1. CaPt₃B (No. 162), neutral Ar interstitial (Arᵢ), 30-atom simulation cell: HISS DOS within ~0.4 eV of EF 0.209 states/eV per atom
2. Cs₂TlMnCl₆ (No. 225), neutral Mn vacancy (V_Mn), 40-atom simulation cell: r2SCAN+rVV10 DOS within ~0.4 eV of EF 0.034 states/eV per atom, spin polarization around the Fermi energy 54.55 %, total spin magnetic moment of the cell 15 μ_B, highest spin magnetic moment among all atomic sites 4.385 μ_B
3. HfFeCo₄ (No. 216), substitutional Al on the Co site (Al_Co), site fraction 1/16: r²SCAN DOS within ~0.4 eV of EF 0.896 states/eV per atom, spin polarization around the Fermi energy -54.09 %, total spin magnetic moment of the cell 33.1 μ_B, highest spin magnetic moment among all atomic sites 3.094 μ_B
4. CaMg8Y3 (P3m1), Ti substituting for Y (next to 3 Ca, 12 Mg and 1 Y), 1 in 9: optB88-vdW (remark: doubtful: the run may have ended in a false, metastable or unconverged electronic or spin state) DOS within ~0.4 eV of EF 1.078 states/eV per atom, total spin magnetic moment of the cell 0.066 μ_B, highest spin magnetic moment among all atomic sites 0.211 μ_B
5. Ta₄V₄Fe₃Co (No. 125): HSE (remark: doubtful: the cell isn't fully relaxed) DOS within ~0.4 eV of EF 0.710 states/eV per atom, mixing energy relative to TaVCo and TaVFe in the P4/nbm structure -1.566 meV per atom
6. PdCuTe4 (P2/m), Se substituting for Te (next to 1 Cu and 2 Pd), 1 in 32: GGA-PBEsol (remark: doubtful: this method may have relaxed the cell to another structure than the given one) DOS within ~0.4 eV of EF 0.558 states/eV per atom
7. Ag2HgGeS2Te2 (Fmm2): HSEsol DOS within ~0.4 eV of EF 0.042 states/eV per atom
8. TaNb₃Se₃S₃ (No. 6): GGA-PBEsol DOS within ~0.4 eV of EF 0.443 states/eV per atom, VRH shear modulus G 51.70 GPa, Young's modulus (Voigt–Reuss–Hill average) 130.9 GPa, highest phonon frequency at q = 0 for the cell used in the calculation 404.6 cm^-1, mixing energy relative to Nb₄Se₃S₃ and Ta₄Se₃S₃ in the Pm structure -3.103 meV per atom, Poisson's ratio (Voigt–Reuss–Hill average) 0.267
9. PtPdSi (Pm): r2SCAN+D3(BJ) DOS within ~0.4 eV of EF 0.208 states/eV per atom
10. Hf₃ZrSb₂As₂ (No. 156), neutral As vacancy (V_As) (next to 3 Hf and 3 Zr), 32-atom simulation cell: GGA-PBEsol DOS within ~0.4 eV of EF 0.463 states/eV per atom
11. Zr₃CuAl₃Ge₂ (No. 189): TM DOS within ~0.4 eV of EF 0.370 states/eV per atom
12. Ba₂LaTi₂O₇ (No. 139), neutral O vacancy (V_O) (site 3 of 3), 24-atom simulation cell: GGA-PBEsol DOS within ~0.4 eV of EF 0.393 states/eV per atom
13. Co₃Pd (No. 123): r²SCAN DOS within ~0.4 eV of EF 0.791 states/eV per atom, spin polarization around the Fermi energy -64.46 %, highest spin magnetic moment among all atomic sites 2.082 μ_B
14. Ag4TeSe3S2 (Cm): r²SCAN DOS within ~0.4 eV of EF 0.386 states/eV per atom, mixing energy relative to Ag₂Te₂S and Ag₂Se₂S in the C2/m structure -4.298 meV per atom
15. ScFe₂CP (No. 63): GGA-PBEsol DOS within ~0.4 eV of EF 0.579 states/eV per atom
16. TiMoMn₄ (No. 216), substitutional Cu on the Mn site (Cu_Mn), site fraction 1/16: r²SCAN DOS within ~0.4 eV of EF 1.230 states/eV per atom
17. Co₂NiB (No. 82): r²SCAN DOS within ~0.4 eV of EF 0.698 states/eV per atom, spin polarization around the Fermi energy -49.15 %, highest spin magnetic moment among all atomic sites 1.795 μ_B
18. Sr₄CdCuP₂As₂ (No. 8): GGA-PBEsol DOS within ~0.4 eV of EF 0.405 states/eV per atom, mixing energy relative to Sr₂CuPAs and Sr₂CdPAs in the Cmc21 structure 8.859 meV per atom
19. Pt₅AgZn₆ (No. 65), neutral Pt vacancy (V_Pt) (site 2 of 3), 36-atom simulation cell: HISS DOS within ~0.4 eV of EF 0.180 states/eV per atom
20. Zr₄AuC₂As (No. 187), substitutional Hf on the Zr site (Hf_Zr) (site 2 of 2), site fraction 1/16: r2SCAN+SOC DOS within ~0.4 eV of EF 0.466 states/eV per atom
21. Nb₂Te (No. 129): DFT-LDA DOS within ~0.4 eV of EF 0.687 states/eV per atom
22. TiSe₂ (titanium diselenide) (No. 12): r2SCAN+D3(BJ) DOS within ~0.4 eV of EF 0.280 states/eV per atom
23. CaIrGa₃ (No. 107), neutral Ca-on-Ga antisite (Ca_Ga) (8-fold site), 25-atom simulation cell: HSE12 DOS within ~0.4 eV of EF 0.367 states/eV per atom
24. LaNi4Ge2 (I4/mcm): GGA-PBEsol DOS within ~0.4 eV of EF 0.696 states/eV per atom